Calculated properties

The reaction C8H10N* + H2 → PhNMe2 + H* at a full inhibitor layer of N,N-dimethylaniline (bound by PhNMe2 → C8H10N* + ½ H2; 2.2 per nm²) on bare TiN(100) (1.78 nm² cell, gas at 10 Pa) was studied in transition-state theory on r²SCAN+rVV10 (remark: this method missed its lab check on layers' densities and losses), where its activation energy for reaction out of the adsorbed state from the Arrhenius equation at 250 °C equals 0.64 eV, its log10 of the frequency factor for reaction of the adsorbed molecule in s⁻¹ at 250 °C equals 9.9, its log10(k/s⁻¹) from the adsorbed state at 250 °C equals 3.8, its log10(k_−1/s⁻¹) for the reverse step at 250 °C equals 5.2, its activation energy from the local Arrhenius slope for gaseous product desorption at 250 °C equals 1.44 eV and its log₁₀ of the Arrhenius prefactor for desorption of the gaseous reaction product, in s⁻¹, at 250 °C equals 19.2.
The reaction O-H* + Hf(MeCp)2Me(OMe) → O-Hf(MeCp)2(OMe)* + CH4 (Hf(MeCp)2Me(OMe) = methoxo(methyl)bis(methylcyclopentadienyl)hafnium) at a full inhibitor layer of ethanol (bound by EtOH + OH* → C2H5O* + H2O; 5.9 per nm²), less one molecule per cell, on amorphous HfO2 with 6.7 OH per nm² (1.19 nm² cell, gas at 10 Pa) was studied in transition-state theory on HSE06-D3(BJ)//r²SCAN+rVV10 (remark: not checked against measurements; a spectator ligand has slipped on or left its metal; one patch of a glass that a learned potential made; with estimated vibrations), where its activation energy for reaction out of the adsorbed state from the Arrhenius equation at 250 °C equals 2.43 eV, its log10(k/s⁻¹) from the adsorbed state at 250 °C equals -13.3, its log10(k_−1/s⁻¹) for the reverse step at 250 °C equals -4.3 and its log10 of the reactive sticking probability at 250 °C equals -23.2.
Within transition-state theory on HSE06-D3(BJ)//r²SCAN+rVV10, the reaction [C4H9O3P]H* + Ru(EtCp)2 → [C4H9O3P]Ru(EtCp)* + EtCpH (Ru(EtCp)2 = bis(ethylcyclopentadienyl)ruthenium) at a full inhibitor layer of butylphosphonic acid (bound by BuPO3H2 + OH* → PC4H10O3* + H2O; 3.4 per nm²) on amorphous MoO3 with 4.1 OH/nm² (model of the native oxide on Mo) (surface cell area 1.46 nm², p = 10 Pa) (remark: not checked against measurements; its electronic state is in doubt; may be too low, as electrons probably enter the slab's coarsely sampled conduction band; one patch of a glass that a learned potential made; with estimated vibrations) is found to have an activation energy for reaction out of the adsorbed state from the Arrhenius equation at 250 °C of 2.51 eV, a log10(k/s⁻¹) from the adsorbed state at 250 °C of -10.3 and a log10 of the forward turnover frequency in s⁻¹ at 250 °C, neglecting the reverse reaction of -20.5.
The reaction MoH(C5H5)2* + H2 → MoH2(C5H5)2* + H* (with that H on an atom that held the fragment, and then MoC10H12 leaves to the gas) on β-Si3N4(0001) with 6.0 OH and 6.0 NH per nm², carrying the product of O-H* + MoCp2H2 → O-MoH(C5H5)2* + H2 (1.50 nm² cell, gas at 10 Pa) was studied in transition-state theory on optB88-vdW//r²SCAN+rVV10 (remark: not checked against measurements; the slab has a lower form), where its activation energy for reaction out of the adsorbed state from the Arrhenius equation at 250 °C equals 1.37 eV, its log10(k/s⁻¹) from the adsorbed state at 250 °C equals -2.7, its log10(k_−1/s⁻¹) for the reverse step at 250 °C equals -0.1, its activation energy from the local Arrhenius slope for gaseous product desorption at 250 °C equals 0.90 eV, its log10 of the desorption rate constant of the gaseous product in s⁻¹ at 250 °C equals 9.7 and its log10 of the reactive sticking probability at 250 °C equals -15.1.
The reaction HfCl4 → HfCl3* + Cl* at a full inhibitor layer of (tert-butyl)(dimethylamino)dimethylsilane (bound by SiMe2(tBu)(NMe2) → SiC8H20N* + ½ H2; 2.0 per nm²) on clean W(110) (surface cell area 1.48 nm², p = 10 Pa) was studied in transition-state theory on optB88-vdW//r²SCAN+rVV10 (remark: not checked against measurements; from a constrained structure, not a true saddle; the inhibitors move aside, over an unknown barrier; the top may be a constrained point on the way into the layer; with estimated vibrations), where its activation energy for reaction out of the adsorbed state from the Arrhenius equation at 250 °C equals 1.67 eV, its log10(k/s⁻¹) from the adsorbed state at 250 °C equals -4.1, its log10(k_−1/s⁻¹) for the reverse step at 250 °C equals -2.8 and its log10 of the reactive sticking probability at 250 °C equals -15.3.
The reaction C8H11O2Si* + H2O → C8H12O3Si + H* at a full inhibitor layer of trimethoxy(phenyl)silane (bound by SiPh(OMe)3 + H* → SiC8H11O2* + CH4O; 2.1 per nm²) on amorphous SiO2 surface with an OH density of 4.1 nm⁻² (surface cell area 1.45 nm², p = 10 Pa) was studied in transition-state theory on ωB97M-V//r²SCAN+rVV10 (remark: r2SCAN+rVV10 missed its lab check on layers' densities and losses; a higher saddle may lie on the way; one patch of a glass that a learned potential made; the slab has a lower form), where its activation energy for reaction out of the adsorbed state from the Arrhenius equation at 250 °C equals 1.65 eV, its log10(k/s⁻¹) from the adsorbed state at 250 °C equals -3.8, its log10(k_−1/s⁻¹) for the reverse step at 250 °C equals 1.3 and its log10 of the reactive sticking probability at 250 °C equals -14.7.
Within transition-state theory on r²SCAN+rVV10, the reaction CoCp2 → C10H9Co* + H* (by C-H scission; CoCp2 = bis(cyclopentadienyl)cobalt) at a full inhibitor layer of butanethiol (bound by BuSH → C4H9S* + ½ H2; 5.7 per nm²), less one molecule per cell, on bare Ru(0001) (1.57 nm² cell, gas at 10 Pa) (remark: not checked against measurements; the inhibitors move aside, over an unknown barrier; with estimated vibrations) is found to have an activation energy for reaction out of the adsorbed state from the Arrhenius equation at 250 °C of 0.71 eV, a log10 of the frequency factor for reaction of the adsorbed molecule in s⁻¹ at 250 °C of 11.7, a log10(k/s⁻¹) from the adsorbed state at 250 °C of 4.9, a log10(k_−1/s⁻¹) for the reverse step at 250 °C of 6.0 and a log10 of the reactive sticking probability at 250 °C of -7.5.
Within transition-state theory on rev-vdW-DF2//r²SCAN+rVV10, the reaction MoO2Cl2 → MoO2Cl2* (between the inhibitors) at a full inhibitor layer of hexanethiol (bound by HexSH → C6H13S* + ½ H2; 5.9 per nm²) on bare Mo(110) (1.54 nm² cell, gas at 10 Pa) (remark: not checked against measurements; from a constrained structure, not a true saddle; the inhibitors move aside, over an unknown barrier; the top may be a constrained point on the way into the layer; with estimated vibrations) is found to have an activation energy for reaction out of the adsorbed state from the Arrhenius equation at 400 °C of 2.23 eV, a log10(k/s⁻¹) from the adsorbed state at 400 °C of -4.5 and a log10 of the reactive sticking probability at 400 °C of -17.8.
The reaction Ru(tmm)(CO)3 → Ru(tmm)(CO)2* + CO (Ru(tmm)(CO)3 = tricarbonyl(trimethylenemethane)ruthenium) at a full inhibitor layer of (dimethylamino)trimethylsilane (bound by SiMe3(NMe2) → SiMe3(NMe2)*; 0.9 per nm²) on fluorine-functionalized amorphous Al2O3 at a coverage of 7.2 F/nm² (surface cell area 1.11 nm², p = 10 Pa) was studied in transition-state theory on rev-vdW-DF2//r²SCAN+rVV10 (remark: not checked against measurements; one patch of a glass that a learned potential made; the slab has a lower form; with estimated vibrations), where its activation energy for reaction out of the adsorbed state from the Arrhenius equation at 250 °C equals 1.83 eV, its log10(k/s⁻¹) from the adsorbed state at 250 °C equals -3.8, its log10(k_−1/s⁻¹) for the reverse step at 250 °C equals 12.7 and its log10 of the reactive sticking probability at 250 °C equals -15.4.
The reaction [C8H17O3P]H* + HfCl4 → [C8H17O3P]HfCl3* + HCl at a full inhibitor layer of octylphosphonic acid (bound by OctPO3H2 → PC8H18O3* + ½ H2; 5.4 per nm²), less one molecule per cell, on clean Cu(111) (surface cell area 1.48 nm², p = 10 Pa) was studied in transition-state theory on optB88-vdW//r²SCAN+rVV10 (remark: not checked against measurements; from a constrained structure, not a true saddle; the reference layer relaxed to a lower form; the top may be a constrained point on the way into the layer; with estimated vibrations), where its activation energy for reaction out of the adsorbed state from the Arrhenius equation at 250 °C equals 1.12 eV, its log10(k/s⁻¹) from the adsorbed state at 250 °C equals 1.3 and its log10 of the reactive sticking probability at 250 °C equals -12.8.
Within transition-state theory on r²SCAN+rVV10, the reaction MoF6 → MoF5* + F* on clean (110)-oriented NiAl surface (surface cell area 0.92 nm², p = 10 Pa) (remark: this method missed its lab check on sticking probabilities; a higher saddle may lie on the way; a lower path may exist; other bonds change too; the adsorbed molecule has a nearly broken bond) is found to have an activation energy for reaction out of the adsorbed state from the Arrhenius equation at 250 °C of 0.04 eV, a log10 of the frequency factor for reaction of the adsorbed molecule in s⁻¹ at 250 °C of 12.9 and a log10(k/s⁻¹) from the adsorbed state at 250 °C of 12.6.
The reaction MoOCl4 → MoCl4* + O* on Si0.5Ge0.5(100)(2×1) at 1 ML H coverage (one H on each dimer atom) (surface cell area 1.22 nm², p = 10 Pa) was studied in transition-state theory on r²SCAN+rVV10 (remark: this method missed its lab check on sticking probabilities; a higher saddle may lie on the way; an electron probably moves on adsorption; one random arrangement of the alloy; other bonds change too; with estimated vibrations), where its activation energy for reaction out of the adsorbed state from the Arrhenius equation at 250 °C equals 0.89 eV, its log10 of the frequency factor for reaction of the adsorbed molecule in s⁻¹ at 250 °C equals 13.4, its log10(k/s⁻¹) from the adsorbed state at 250 °C equals 4.7 and its log10 of the forward turnover frequency in s⁻¹ at 250 °C, neglecting the reverse reaction equals -0.3.
The reaction MoH(C5H5)2* + H2 → MoH2(C5H5)2* + H* (with that H on an atom that held the fragment, and then MoC10H12 leaves to the gas) on amorphous TiO2 (4.1 OH per nm²) after chemisorption of molybdenocene dihydride (MoCp2H2) as O-MoH(C5H5)2* at O-H* sites with release of H2 (surface cell area 1.46 nm², p = 10 Pa) was studied in transition-state theory on optB88-vdW//r²SCAN+rVV10 (remark: not checked against measurements; an approximate top, which may be no true saddle; one patch of a glass that a learned potential made; with estimated vibrations), where its activation energy for reaction out of the adsorbed state from the Arrhenius equation at 250 °C equals 0.74 eV, its log10(k/s⁻¹) from the adsorbed state at 250 °C equals 4.2, its log10(k_−1/s⁻¹) for the reverse step at 250 °C equals 2.8 and its log10 of the reactive sticking probability at 250 °C equals -7.9.
Within transition-state theory on r²SCAN+rVV10, the reaction MoO2(acac)2 → MoO2(acac)* + acac* (MoO2(acac)2 = bis(acetylacetonato)dioxomolybdenum) on native oxide of tungsten, modeled as amorphous WO3 with 4.1 OH per nm² (surface cell area 1.46 nm², p = 10 Pa) (remark: this method missed its lab check on sticking probabilities; a higher saddle may lie on the way; an approximate top, which may be no true saddle; one patch of a glass that a learned potential made; with estimated vibrations) is found to have an activation energy for reaction out of the adsorbed state from the Arrhenius equation at 250 °C of 0.93 eV, a log10 of the frequency factor for reaction of the adsorbed molecule in s⁻¹ at 250 °C of 12.3, a log10(k/s⁻¹) from the adsorbed state at 250 °C of 3.4, a log10(k_−1/s⁻¹) for the reverse step at 250 °C of 0.1 and a log10 of the forward turnover frequency in s⁻¹ at 250 °C, neglecting the reverse reaction of 1.6.